DFT results

Ta3Sb gate electrode on a-Al2O3 / r2SCAN (remark: a learned potential made the glass; this method failed a lab check: effective work function on HfO₂) / gate electrode EWF: 4.153 eV
crystalline TaZrN2 gate electrode on a-Al2O3, with 7 O/nm² at the interface / r2SCAN (remark: a learned potential made the glass; this method failed its lab check) / gate electrode EWF: 4.732 eV
Y3Ni on amorphous SiO2 / r2SCAN (remark: a learned potential made the glass) / gate electrode EWF: 3.275 eV / vacuum WF of the gate electrode with the dielectric removed: 2.926 eV
crystalline Ti3HfN4 on amorphous Al2O3 with 2 O/nm² between them / r2SCAN (remark: a learned potential made the glass; this method failed its lab check) / gate electrode EWF: 3.992 eV
Cr3Re gate electrode on a-SiO2 / r2SCAN (remark: a learned potential made the glass) / gate electrode EWF: 4.038 eV / vacuum WF of the gate electrode with the dielectric removed: 4.097 eV
largely disordered Ag3Ru gate electrode on a-Al2O3, with 7 O/nm² at the interface / r2SCAN (remark: a learned potential made the glass; this method failed its lab check) / gate electrode EWF: 6.162 eV
crystalline TiWC2 gate electrode on a-ZrO2, with 2 O/nm² at the interface / r2SCAN (remark: a learned potential made the glass; this method failed its lab check) / gate electrode EWF: 4.838 eV
Tl3Lu gate electrode on a-HfSiO4 / r2SCAN (remark: a learned potential made the glass; this method failed a lab check: effective work function on HfO₂) / gate electrode EWF: 3.803 eV
Tl3Ti on amorphous HfSiO4 / r2SCAN (remark: a learned potential made the glass; this method failed a lab check: effective work function on HfO₂) / gate electrode EWF: 3.978 eV
Mo3Si on amorphous HfSiO4 / r2SCAN (remark: a learned potential made the glass; this method failed a lab check: effective work function on HfO₂) / gate electrode EWF: 4.367 eV
largely disordered Al3Pb gate electrode on a-HfO2, with 4.5 O/nm² at the interface / r2SCAN (remark: a learned potential made the glass; this method failed its lab check) / gate electrode EWF: 3.539 eV
crystalline HfTaC2 on amorphous ZrO2 with 7 O/nm² between them / r2SCAN (remark: a learned potential made the glass; this method failed its lab check) / gate electrode EWF: 3.698 eV
CaLu on amorphous HfO2 / r2SCAN (remark: a learned potential made the glass; this method failed a lab check: effective work function on HfO₂) / gate electrode EWF: 3.211 eV
largely disordered Pb gate electrode on a-Al2O3, with 2 O/nm² at the interface / r2SCAN (remark: a learned potential made the glass; this method failed its lab check) / gate electrode EWF: 4.600 eV
crystalline TaZn on amorphous Al2O3 with 4.5 O/nm² between them / r2SCAN (remark: a learned potential made the glass; this method failed its lab check) / gate electrode EWF: 4.394 eV
largely disordered CaRe gate electrode on a-HfO2, with 7 O/nm² at the interface / r2SCAN (remark: a learned potential made the glass; this method failed its lab check) / gate electrode EWF: 3.511 eV
Os3Ir gate electrode on a-SiO2 / r2SCAN (remark: a learned potential made the glass) / gate electrode EWF: 4.694 eV / vacuum WF of the gate electrode with the dielectric removed: 4.914 eV / rigid work of separation: 1.044 J/m²
Co3Rh gate electrode on a-ZrO2 / r2SCAN (remark: a learned potential made the glass; this method failed a lab check: effective work function on HfO₂) / gate electrode EWF: 4.475 eV
Sr3Nb on amorphous Al2O3 / r2SCAN (remark: a learned potential made the glass; this method failed a lab check: effective work function on HfO₂) / gate electrode EWF: 3.291 eV
largely disordered BeTl gate electrode on a-Al2O3 / r2SCAN (remark: a learned potential made the glass; this method failed its lab check) / gate electrode EWF: 3.943 eV
crystalline Al3Cr gate electrode on a-HfO2 / r2SCAN (remark: a learned potential made the glass; this method failed its lab check) / gate electrode EWF: 3.645 eV
Sb gate electrode on a-SiO2 / r2SCAN (remark: a learned potential made the glass) / gate electrode EWF: 4.092 eV / vacuum WF of the gate electrode with the dielectric removed: 4.201 eV / rigid work of separation: 0.027 J/m²
AlPt gate electrode on a-HfO2 / r2SCAN (remark: a learned potential made the glass; this method failed a lab check: effective work function on HfO₂) / gate electrode EWF: 4.122 eV
Mn3Hf gate electrode on a-ZrO2 / r2SCAN (remark: a learned potential made the glass; this method failed a lab check: effective work function on HfO₂) / gate electrode EWF: 3.837 eV